The reaction O-H* + HfCl4 → O-HfCl3* + HCl (first ligand exchange) on a-SiO2 surface, OH coverage 4.1 nm⁻² (cell cross-section 1.45 nm² parallel to the surface) was studied in transition-state theory on RPBE//r2SCAN+rVV10 (remark: r2SCAN+rVV10 missed its lab check on barriers; one patch of a glass that a learned potential made; the products lie above the transition state; the reference surface relaxed to a lower form), where its log10 of the rate of crossing the barrier in s⁻¹ (from the gas at 1 Torr, per free site, 300 °C) equals -5.2 and its log10 of the rate of crossing the barrier in s⁻¹ (from the gas at 1 Torr, per free site, 400 °C) equals -4.4. W on In's site next to a vacancy of Ga in InGaZnO4 (P2/m) (Ga and Zn ordered in rows, charge +1, spin 1/2, on the In site with 6 O at a mean 2.19 Å, about C1 symmetry, nucleus: O with 2 Ga at 1.90 to 1.91 Å and 1 Zn at 2.00 Å, 2.61 Å from the atom with the most spin) was studied in HSE06 hybrid DFT (remark: not fully relaxed), where its net p spin on the atom (in its PAW sphere) equals 0.028 electrons. Within r2SCAN+rVV10, HBr/m-HfO2(-111) at a coverage of 0.8 HBr per nm², starting from the clean surface (simulation cell with a 1.31 nm² cross-section parallel to the surface) (remark: from a provisional projection) is found to have a mean H-O ICOHP (added H bonded to 1 O) of -9.16 eV and a mean H-O bond order ICOBI (added H bonded to 1 O) of 0.77. Within rev-vdW-DF2, adsorbed SiO on Ru(10-15) is found to have a shortest bond from adsorbate O to surface Ru of 2.19 Å, a shortest bond from adsorbate Si to surface Ru of 2.38 Å and a O-Si bond length within the adsorbate of 1.67 Å. A C atom (bonded to O and Co; one of 2 alike) of intact adsorbed Co(CO)3(NO) on bare Si(100) slab with p(2×2) dimer buckling (areal coverage of 0.85 per square nanometer) was studied in r2SCAN ΔSCF on r2SCAN+rVV10 geometries (remark: not checked against measurements), where its initial-state part of the C 1s shift (relative to C bonded to O and Co in gaseous Co(CO)3(NO)) equals 0.10 eV.